DFT results

DLPNO-CCSD(T)/CBS//B3LYP-D4 plus ωB97M-V/SMD solvation gives the aqueous-phase oxidation of Si(SiH$_{3}$)(OH)F-SiH$_{3}$ (a model cluster for silicon) by HO$_{2}$⁻ at the Si-Si bond (stepwise oxidative pathway, 1 M etchant, 3 added explicit waters) (remark: this method missed its lab check) a G(reactant complex) − G(separated reactants) at 25 °C of -25.5 kJ/mol, a free energy of TS1 with respect to the isolated reactants at 25 °C (Si–O formation with 2 H transfers) of 25.7 kJ/mol, a Gibbs energy of the addition intermediate at 25 °C measured from the isolated reactants of -27.8 kJ/mol, a ΔG‡ of TS2 measured from the separated reactants at 25 °C (Si–O formation with Si–Si and O–O scission) of -16.6 kJ/mol and a ΔG$_{PC}$ relative to isolated reactants (T = 25 °C) of -578.0 kJ/mol.
PBE0-D3(BJ)/SMD//B3LYP-D4 gives the aqueous WO$_{2}$(OH)-OWO$_{2}$OH + OH⁻ reaction (W–O cleavage, WO$_{3}$ cluster model) (hydrolysis in 1 M etchant with 3 extra explicit solvent waters) (remark: this method missed its lab check; includes the metal's uptake of water; the metal may hold too few waters; forms with a further bridge, which can be much lower, were left out) a G(reactant complex) − G(separated reactants) at 25 °C of -112.0 kJ/mol, an activation free energy ΔG‡ for breaking the W-O bond at 25 °C (referenced to infinitely separated reactants) of -79.8 kJ/mol and a ΔG$_{PC}$ relative to isolated reactants (T = 25 °C) of -92.6 kJ/mol.
r2SCAN-D4/SMD//B3LYP-D4 gives H$_{2}$SO$_{4}$-assisted hydrolysis of the Si–N bond in the silicon nitride cluster model Si(OH)$_{3}$-N(SiH$_{3}$)$_{2}$ in aqueous solution (associative mechanism, 3 additional explicit waters, preformed etchant complex at 1 mol/L) (remark: this method missed its lab check) a G(reactant complex) − G(separated reactants) at 25 °C of 8.9 kJ/mol, a ΔG‡(TS1) vs. separated reactants (Si–O formation, 25 °C) of 51.4 kJ/mol, a Gibbs energy change from the separated reactants to the first intermediate (adduct) at 25 °C of 37.4 kJ/mol, a Gibbs energy ΔG of transition state 2 (transfer of hydrogen) relative to the infinitely separated reactants at 25 °C of 40.8 kJ/mol, a Gibbs free energy of the second intermediate (adduct) relative to the separated reactants at 25 °C of 44.2 kJ/mol and a Gibbs free energy of TS3 (Si-N bond cleavage) relative to the separated reactants at 25 °C of 45.3 kJ/mol.
ωB97M-V/SMD//B3LYP-D4 predicts that Al–N bond cleavage in Al(OH)$_{2}$(H$_{2}$O)-NHAl(OH)$_{2}$(H$_{2}$O) (a cluster model of AlN) by HF together with H$_{3}$O⁺ in aqueous solution (pathway with the new ligand coordinating to the metal first, 3 additional explicit waters, preformed etchant complex at 1 mol/L) (remark: this method missed its lab check; includes the metal's uptake of water; the metal may hold too few waters; forms with a further bridge, which can be much lower, were left out) has a G(reactant complex) − G(separated reactants) at 25 °C of -76.2 kJ/mol, a Gibbs free energy of the first transition state (Al-F bond formation and H transfer) relative to the separated reactants at 25 °C of -16.8 kJ/mol, an intermediate free energy referenced to the free reactants (bond not yet broken, entering group other than water bonded to the metal, 25 °C) of -107.3 kJ/mol, a relative Gibbs energy of TS2 (Al-N cleavage and H transfer, 25 °C, separated reactants = 0) of -30.3 kJ/mol and a ΔG$_{PC}$ relative to isolated reactants (T = 25 °C) of -127.8 kJ/mol.
LC-ωPBE-D3(BJ)/SMD//B3LYP-D4 predicts that HF-induced Si–N bond scission at the Si(OH)$_{2}$-NH unit of the silicon nitride model ring Si(OH)$_{2}$NH(SiH$_{2}$NH)$_{2}$ in water (1 M etchant, 3 more waters treated explicitly, associative channel) (remark: this method missed its lab check) has a G(reactant complex) − G(separated reactants) at 25 °C of 25.5 kJ/mol, a ΔG‡(TS1) vs. separated reactants (Si–F formation, 25 °C) of 41.4 kJ/mol, a Gibbs energy of the addition intermediate at 25 °C measured from the isolated reactants of -8.1 kJ/mol, a relative free energy of TS2 at 25 °C (Si-N cleavage, separated reactants taken as zero) of 0.8 kJ/mol and a ΔG$_{PC}$ relative to isolated reactants (T = 25 °C) of -36.4 kJ/mol.
r2SCAN-D4/SMD//B3LYP-D4 gives the reaction of the F⁻ anion with the silicon nitride model compound Si(NH$_{2}$)$_{3}$-N(SiH$_{3}$)$_{2}$ to break the Si–N bond under aqueous conditions (1 M etchant, 3 more waters treated explicitly, associative channel) (remark: this method missed its lab check) a G(reactant complex) − G(separated reactants) at 25 °C of 20.6 kJ/mol, a ΔG‡(TS1) vs. separated reactants (Si–F formation, 25 °C) of 50.2 kJ/mol, a Gibbs energy of the addition intermediate at 25 °C measured from the isolated reactants of 37.9 kJ/mol, a relative free energy of TS2 at 25 °C (Si-N cleavage, separated reactants taken as zero) of 73.4 kJ/mol and a ΔG$_{PC}$ relative to isolated reactants (T = 25 °C) of -0.2 kJ/mol.
PBE0-D3(BJ)/SMD//B3LYP-D4 gives Al–Sb bond cleavage in Al(OH)$_{2}$(H$_{2}$O)-SbH$_{2}$ (a cluster model of AlSb) by HBr in aqueous solution (pathway with the new ligand coordinating to the metal first, 3 additional explicit waters, preformed etchant complex at 1 mol/L) (remark: this method missed its lab check; includes the metal's uptake of water; the metal may hold too few waters) a G(reactant complex) − G(separated reactants) at 25 °C of -20.8 kJ/mol, a ΔG‡(TS1) vs. separated reactants (Al–Br formation, 25 °C) of -7.8 kJ/mol, a Gibbs free energy of the first intermediate (bond intact, new non-water ligand on the metal) relative to the separated reactants at 25 °C of -18.0 kJ/mol, a relative free energy of TS2 at 25 °C (Al-Sb cleavage, separated reactants taken as zero) of 23.2 kJ/mol, a Gibbs energy of the second intermediate relative to the separated reactants (with the bond broken and a new group other than water on the metal, 25 °C) of -1.9 kJ/mol and a ΔG‡ for H transfer via TS3 measured from the separated reactants at 25 °C of -3.1 kJ/mol.
ωB97M-V/C-PCM//B3LYP-D4 gives the acid hydrolysis of the Si–C bond in Si(OH)$_{3}$-CH$_{2}$SiH$_{3}$ (a cluster model of SiC or SiCO) by H$_{3}$O⁺ in aqueous solution (1 M etchant, +4 explicit H2O, direct reaction, no adduct formed) (remark: this method missed its lab check; probably too high, as the hydronium must stay beside the bond) a G(reactant complex) − G(separated reactants) at 25 °C of 20.0 kJ/mol, a Gibbs free energy change from the isolated reactants to the first transition state, which involves hydrogen transfer, at 25 °C of 156.8 kJ/mol, a Gibbs energy of the uncleaved intermediate referenced to infinitely separated reactants at 25 °C of 124.9 kJ/mol, a Gibbs energy of the second transition state relative to the separated reactants (Si-O forms, Si-C breaks and H transfer, 25 °C) of 139.3 kJ/mol and a ΔG$_{PC}$ relative to isolated reactants (T = 25 °C) of -45.4 kJ/mol.
LC-ωPBE-D3(BJ)/SMD//B3LYP-D4 gives Si–N bond scission in aqueous Si(NH$_{2}$)$_{3}$-NHBH$_{2}$, a molecular model of SiBN, by H2O with the aid of H$_{3}$PO$_{4}$ (3 further explicit waters, etchant at 1 mol/L) (remark: this method missed its lab check) a G(reactant complex) − G(separated reactants) at 25 °C of -16.8 kJ/mol and a ΔG$_{PC}$ relative to isolated reactants (T = 25 °C) of -102.9 kJ/mol.
LC-ωPBE-D3(BJ)/SMD//B3LYP-D4 gives Si–H oxidation in Si(SiH$_{3}$)$_{2}$(OH)–H (Si model cluster) by HO$_{2}$⁻(aq) (stepwise oxidative pathway, 1 M etchant, 3 added explicit waters) (remark: this method missed its lab check) a G(reactant complex) − G(separated reactants) at 25 °C of -13.1 kJ/mol, a ΔG‡(TS1) vs. separated reactants (Si–O formation, 25 °C) of 21.1 kJ/mol, a Gibbs energy of the addition intermediate at 25 °C measured from the isolated reactants of 5.7 kJ/mol, a Gibbs free energy of TS2 (H–O formation, Si–H and O–O cleavage, H transfer) relative to the separated reactants at 25 °C of 71.8 kJ/mol and a ΔG$_{PC}$ relative to isolated reactants (T = 25 °C) of -446.6 kJ/mol.
LC-ωPBE-D3(BJ)/SMD//B3LYP-D4 predicts that the aqueous SiF$_{3}$-OSi(OH)$_{3}$ + H$_{2}$PO$_{4}$⁻ reaction (Si–O cleavage, SiO$_{2}$ cluster model) (1 M etchant, 3 more waters treated explicitly, associative channel) (remark: this method missed its lab check) has a G(reactant complex) − G(separated reactants) at 25 °C of -6.7 kJ/mol, a Gibbs energy change from the separated reactants to the first intermediate (adduct) at 25 °C of -31.7 kJ/mol, a Gibbs free energy change ΔG on going from the separated reactants to the second TS (Si–O bond formation) at 25 °C of -6.5 kJ/mol, a Gibbs free energy of the second intermediate (adduct) relative to the separated reactants at 25 °C of -20.4 kJ/mol, a ΔG(separated reactants → adduct IM3) at 25 °C of -14.1 kJ/mol and a Gibbs free energy of the fourth transition state (H transfer) relative to the separated reactants at 25 °C of -3.0 kJ/mol.
DLPNO-CCSD(T)/CBS//B3LYP-D4 plus ωB97M-V/SMD solvation gives hydrolytic Si–N scission by liquid H2O in a Si(OH)$_{3}$-NH$_{2}$ cluster representing silicon nitride (1 further explicit water, in pure water, associative path) (remark: this method missed its lab check) a G(reactant complex) − G(separated reactants) at 25 °C of 16.1 kJ/mol, a free energy of TS1 with respect to the isolated reactants at 25 °C (Si–O formation with 2 H transfers) of 76.0 kJ/mol, a Gibbs energy of the addition intermediate at 25 °C measured from the isolated reactants of -5.8 kJ/mol, a relative free energy of TS2 at 25 °C (Si-N cleavage, separated reactants taken as zero) of 4.1 kJ/mol and a ΔG$_{PC}$ relative to isolated reactants (T = 25 °C) of -34.0 kJ/mol.